| formula | space group | system | theory | result |
|---|---|---|---|---|
| (1 1 1)-oriented Ti$_{7}$Ir$_{6}$Pt$_{3}$N$_{3}$ surface | Pm-3m | - | r2SCAN | γ$_{surf}$ 2.13 J/m2 |
| NbRuSb half-Heusler | - | - | an optimally tuned hybrid (PBE-based, with a spin-orbit correction) | computed E$_{g}$^dir − E$_{g}$ (optimally tuned hybrid) 1.04 eV |
| Pd$_{4}$B | Pm-3m | - | r2SCAN | E$_{form}$ -0.03 eV per atom |
| KYPt$_{2}$ | P4/mmm | - | r2SCAN | theoretical density 9.08 g/cm3; E$_{coh}$ 4.81 eV per atom; DOS(E$_{F}$) 0.18 per eV per atom |
| ordered Sn$_{0.1}$Ge$_{0.1}$Si$_{0.8}$ | I-4 | - | the study of doping limits (r2SCAN+rVV10, against HSE06's band edges) | E$_{pin}$(p-type) − E$_{VBM}$ -1.28 eV; CBM energy minus n-type Fermi-level pinning energy -0.94 eV |
| Ta4Ga2C3 | P-3m1 | (01-12) surface | r2SCAN | work function φ 3.79 eV |
| LiBeB$_{5}$As | Cmce | - | r2SCAN+rVV10 | B$_{0}$ 139 GPa |
| SrCaBN2F | R3m | - | r2SCAN | E$_{form}$ -1.96 eV per atom |
| Cu$_{2}$Cd$_{2}$Zn$_{5}$GeS$_{10}$ | C2 | - | r2SCAN+rVV10 | B$_{0}$ 78 GPa |
| V$_{5}$O$_{8}$(PO$_{4}$)$_{3}$ | P4/n | - | HSE06 | atomic volume 13.1 Å^3/atom |
| (0 1 0)-oriented Ag$_{2}$ZnSiS$_{4}$ surface | Pc | - | the study of adsorption in HSE06+D4 (starting from r2SCAN's structures) | ΔE$_{ads}$(CO) at the HSE06-D4 level -0.29 eV |
| beta-MnSe | - | - | r2SCAN+rVV10 | net magnetization 0.00 Bohr magnetons per atom |